{"formula": "H elimination from cyclo[C(CH2CH3)(SiH3)CHCHCHCH]* to give cyclo[C(CH2CH3)(SiH2)CHCHCHCH]* + H* on the Si-terminated (011) face of IrSi (b < a < c)", "xc": "optB88-vdW//rev-vdW-DF2", "remark": "the same calculation in rev-vdW-DF2 missed its lab check; a much lower path may exist; it probably has a faster way to split; only an estimate, as no saddle converged", "barrier height from the adsorbed reactant to the transition state [eV]": 1.52, "transition-state level on the energy profile, with the gas-phase reactant as zero [eV]": -0.15}
{"formula": "elementary step Rh(CH2CHCHCH2)* + * → Rh* + CH2CHCHCH2* on Rh(111)", "xc": "r2SCAN+rVV10//rev-vdW-DF2", "remark": "the same calculation in rev-vdW-DF2 missed its lab check; the saddle has no imaginary mode on a rigid slab; the slab's lower magnetic state isn't used", "barrier height from the adsorbed reactant to the transition state [eV]": 0.41}
{"formula": "bond scission of adsorbed CF2C(O)CHC(CF3)O that gives CF2C(O)CHC(CF2)O* and F* on copper (111)", "xc": "RPBE//rev-vdW-DF2", "barrier height from the adsorbed reactant to the transition state [eV]": 1.07}
{"formula": "the reaction BC* → B* + C* on Si-terminated TaSi2(10-12)", "xc": "r2SCAN+rVV10//rev-vdW-DF2", "remark": "the same calculation in rev-vdW-DF2 missed its lab check", "barrier height from the adsorbed reactant to the transition state [eV]": 1.66}
{"formula": "dissociation of adsorbed CH3CH2CH3 into CH3CH2CH2* and H* on Si-terminated C54 TiSi2(111)", "xc": "RPBE//rev-vdW-DF2", "remark": "the reactant is unbound in this method, so this means little", "barrier height from the adsorbed reactant to the transition state [eV]": 1.68}
{"formula": "IrH(PF3)2* dissociation to Ir(PF3)2* + H* on the IrAl(110) surface exposing both Al and Ir", "xc": "RPBE//rev-vdW-DF2", "barrier height from the adsorbed reactant to the transition state [eV]": 0.16}
{"formula": "bond scission of adsorbed CH3C(O)C(CH)CH2 that gives CH2C(CH)C(CH2)O* and H* on ruthenium (10-11)", "xc": "optB88-vdW//rev-vdW-DF2", "remark": "the same calculation in rev-vdW-DF2 missed its lab check", "barrier height from the adsorbed reactant to the transition state [eV]": 0.65}
{"formula": "reaction Si(CH3)(N(C(CH3)(NCH3))(CH3))* → SiN(C(CH3)(NCH3))(CH3)* + CH3* on Co(0001)", "xc": "optB88-vdW//rev-vdW-DF2", "remark": "the same calculation in rev-vdW-DF2 missed its lab check", "barrier height from the adsorbed reactant to the transition state [eV]": 1.29}
{"formula": "the reaction IrO* → Ir* + O* on Ir(211)", "xc": "rev-vdW-DF2", "remark": "this method missed its lab check; the barrier may be too low, as DFT didn't follow the whole path", "barrier height from the adsorbed reactant to the transition state [eV]": 1.12}
{"formula": "SiFI* dissociation to SiF* + I* on the NiSi(111) surface exposing both Ni and Si", "xc": "r2SCAN+rVV10//rev-vdW-DF2", "remark": "the same calculation in rev-vdW-DF2 missed its lab check; the surface itself rearranges; an adsorbate has partly split; the saddle has no imaginary mode on a rigid slab; the saddle is mainly another motion than the bond's breaking", "barrier height from the adsorbed reactant to the transition state [eV]": 0.10}
{"formula": "reaction CoCp(CO)* → Co(Cp)* + CO* on Si-terminated CoSi2(111)", "xc": "rev-vdW-DF2", "remark": "this method missed its lab check", "barrier height from the adsorbed reactant to the transition state [eV]": 0.52}
{"formula": "dissociation of CH3C(CH)CH* into CH3C(C)CH* and H* on N-terminated ε-TaN(10-11)", "xc": "RPBE//rev-vdW-DF2", "remark": "the barrier may be far too high, as the path may not begin at the reactant's lowest pose", "barrier height from the adsorbed reactant to the transition state [eV]": 0.97}
{"formula": "bond scission of adsorbed CH3N that gives CH2N* and H* on molybdenum (110)", "xc": "r2SCAN+rVV10//rev-vdW-DF2", "remark": "the same calculation in rev-vdW-DF2 missed its lab check", "barrier height from the adsorbed reactant to the transition state [eV]": 0.47}
{"formula": "the reaction Ni(acac)* → Ni(CH3C(O)CHC(CH2)O)* + H* on Ni(111)", "case": "acac: acetylacetonate", "xc": "optB88-vdW//rev-vdW-DF2", "remark": "the same calculation in rev-vdW-DF2 missed its lab check", "barrier height from the adsorbed reactant to the transition state [eV]": 0.60}
{"formula": "reaction Ni(tmeda)(C2H5)Cl* → Ni(tmeda)(C2H4)Cl* + H* on Al/Ni-terminated NiAl(110)", "case": "tmeda: tetramethylethylenediamine", "xc": "RPBE//rev-vdW-DF2", "barrier height from the adsorbed reactant to the transition state [eV]": 1.73}
{"formula": "surface reaction CHCHC* → CHC* + CH* on the Si termination of TiSi(210) indexed with b < c < a", "xc": "RPBE//rev-vdW-DF2", "barrier height from the adsorbed reactant to the transition state [eV]": 1.38}
{"formula": "Hf(NH3)(a) → Hf(a) + NH3(a) on the (100) face of HfN exposing both Hf and N", "xc": "r2SCAN+rVV10//rev-vdW-DF2", "remark": "the same calculation in rev-vdW-DF2 missed its lab check; the program warned about an electronic state", "barrier height from the adsorbed reactant to the transition state [eV]": 0.65}
{"formula": "the reaction NO* → N* + O* on Ni-terminated δ-Ni2Si(100) (axes b < a < c)", "xc": "r2SCAN+rVV10//rev-vdW-DF2", "remark": "the same calculation in rev-vdW-DF2 missed its lab check", "barrier height from the adsorbed reactant to the transition state [eV]": 0.96}
{"formula": "elementary step SiHBr* + * → SiBr* + H* on tetragonal MoSi2(112) with Si termination", "xc": "rev-vdW-DF2", "remark": "this method missed its lab check; the barrier may be too low, as DFT didn't follow the whole path", "barrier height from the adsorbed reactant to the transition state [eV]": 0.59}
{"formula": "reaction Ti(N(CH3)2)(NH2)* → Ti(N(CH3)2)* + NH2* on N/Ti-terminated TiN(100)", "xc": "RPBE//rev-vdW-DF2", "remark": "the saddle has no imaginary mode on a rigid slab", "barrier height from the adsorbed reactant to the transition state [eV]": 2.08}
{"formula": "the reaction (CH3)3CNH2* → CH3C(CH2)(CH3)NH2* + H* on W(110)", "xc": "r2SCAN+rVV10//rev-vdW-DF2", "remark": "the same calculation in rev-vdW-DF2 missed its lab check", "barrier height from the adsorbed reactant to the transition state [eV]": 0.58, "transition-state level on the energy profile, with the gas-phase reactant as zero [eV]": -1.02}
{"formula": "the reaction CH2NH2* → CHNH2* + H* on Al/Sc-terminated Al3Sc(111)", "xc": "rev-vdW-DF2", "remark": "this method missed its lab check", "barrier height from the adsorbed reactant to the transition state [eV]": 1.11}
{"formula": "the reaction N(CH3)2* → CH3NCH2* + H* on Si-terminated tetragonal WSi2(112)", "xc": "optB88-vdW//rev-vdW-DF2", "remark": "the same calculation in rev-vdW-DF2 missed its lab check", "barrier height from the adsorbed reactant to the transition state [eV]": 1.19}
{"formula": "fragmentation of surface-bound Mo(NH)Cl4 into surface-bound MoCl4 and NH on the (001) face of beta-Mo2N terminated by molybdenum and nitrogen", "xc": "rev-vdW-DF2", "remark": "this method missed its lab check", "barrier height from the adsorbed reactant to the transition state [eV]": 1.10}